Computed values

With DD-r2SCAN, we obtain for interstitial W in wurtzite GaN (P63mc) (in the lowest form on its migration path) (remark: not checked against measurements) a relaxation volume ΔV_rel of the +3 charge state, Fermi energy at the valence band edge of 20.7 Å^3 and a relaxation volume of the defect with charge +3, electron chemical potential at the CBM of 38.8 Å^3.
With r²SCAN, we obtain for Ta on Ti's site in alpha-Ti (P63/mmc) (remark: the same calculation in PBEsol missed its lab check) a relaxation volume of 1.1 Å^3, a dE_f/dε for biaxial strain in the (001) plane, tension positive of 5 meV/% and a dE_f/dε (uniaxial stress ∥ [100], tensile ε > 0) of 2 meV/%.
With RPBE, we obtain for Ga at a substitutional site in fcc Cu (remark: the same calculation in PBEsol missed its lab check) a relaxation volume of 3.1 Å^3, a dE_f/dε for biaxial strain in the (111) plane, tension positive of -32 meV/% and a dE_f/dε (uniaxial stress ∥ [100], tensile ε > 0) of -5 meV/%.
Calculations on Zr at a substitutional site complexed with a Ru vacancy in hcp Ru (in the lowest form on its migration path) with r²SCAN (remark: a rival form or path lies close; the same calculation in PBEsol missed its lab check) yield a relaxation volume of 2.5 Å^3.
With HSE, we obtain for N on the Al site in wurtzite AlN (P63mc) (in its lowest form at each charge) (remark: not checked against measurements) a relaxation volume ΔV_rel of the +1 charge state, Fermi energy at the valence band edge of -5.9 Å^3, a relaxation volume of the defect with charge +1, electron chemical potential at the CBM of 1.1 Å^3, a ∂E^f/∂ε_biax, (001) plane, tensile ε > 0, q = +1, E_F = VBM of 142 meV/%, a strain derivative of the defect formation energy for uniaxial stress along [100] (tensile strain positive), charge state +1, E_F at the VBM, minimum over defect orientations of 4 meV/% and an upper limit over orientations of the formation energy vs. tensile strain slope, uniaxial stress along [100], charge +1, Fermi energy at the valence band edge of 142 meV/%.
With r²SCAN, we obtain for a missing Ru atom in RuAl (Pm-3m) a relaxation volume V_rel calculated with a supercell of 108 lattice sites of -1.8 Å^3.
With HSE, we obtain for an Al interstitial in zinc-blende GaAs (in the lowest form on its migration path) (remark: the same calculation in r2SCAN missed its lab check) a relaxation volume ΔV_rel of the +3 charge state, Fermi energy at the valence band edge of 25.9 Å^3 and a relaxation volume of the defect with charge +3, electron chemical potential at the CBM of 82.1 Å^3.
With HSEsol, we obtain for F on the O site complexed with a F interstitial in c-In2O3 (in its lowest form at each charge) (remark: not checked against measurements) a relaxation volume ΔV_rel of the +1 charge state, Fermi energy at the valence band edge of 8.5 Å^3 and a relaxation volume of the defect with charge +1, electron chemical potential at the CBM of 14.1 Å^3.
Calculations on Si on the Sn site in tetragonal rutile SnO2 (in its lowest form at each charge) with HSEsol (remark: not checked against measurements) yield a relaxation volume ΔV_rel of the +1 charge state, Fermi energy at the valence band edge of -11.8 Å^3 and a relaxation volume of the defect with charge +1, electron chemical potential at the CBM of -3.2 Å^3.
With r²SCAN, we obtain for an Ag interstitial in hexagonal La2O3 (in the lowest form on its migration path) (remark: not checked against measurements) a relaxation volume ΔV_rel of the +1 charge state, Fermi energy at the valence band edge of 12.3 Å^3 and a relaxation volume of the defect with charge +1, electron chemical potential at the CBM of 12.6 Å^3.
Calculations on a vacancy of C next to interstitial H in 4H-SiC (P63mc) (in its lowest form at each charge) with r²SCAN (remark: not checked against measurements) yield a relaxation volume ΔV_rel of the +3 charge state, Fermi energy at the valence band edge of 3.6 Å^3, a relaxation volume of the defect with charge +3, electron chemical potential at the CBM of 4.7 Å^3, a ∂E^f/∂ε_biax, (001) plane, tensile ε > 0, q = +3, E_F = VBM of -171 meV/%, a strain derivative of the defect formation energy for uniaxial stress along [100] (tensile strain positive), charge state +3, E_F at the VBM, minimum over defect orientations of -78 meV/% and an upper limit over orientations of the formation energy vs. tensile strain slope, uniaxial stress along [100], charge +3, Fermi energy at the valence band edge of -63 meV/%.
Calculations on a vacancy of O next to a vacancy of O in MgO (Fm-3m) (in its lowest form at each charge) with DD-r2SCAN (remark: the pair may not be bound; a doubtful electronic state; not checked against measurements) yield a relaxation volume ΔV_rel of the +2 charge state, Fermi energy at the valence band edge of 6.5 Å^3, a relaxation volume of the defect with charge +2, electron chemical potential at the CBM of 27.2 Å^3, a lower bound over defect orientations of the formation energy change per unit tensile biaxial strain in the (001) plane, charge +2, Fermi level at VBM of -103 meV/%, a (dE_f/dε_∥)_max over orientations, (001) biaxial strain, tension positive, q = +2, E_F = E_VBM of -103 meV/%, a strain derivative of the defect formation energy for uniaxial stress along [110] (tensile strain positive), charge state +2, E_F at the VBM, minimum over defect orientations of -55 meV/% and an upper limit over orientations of the formation energy vs. tensile strain slope, uniaxial stress along [110], charge +2, Fermi energy at the valence band edge of -42 meV/%.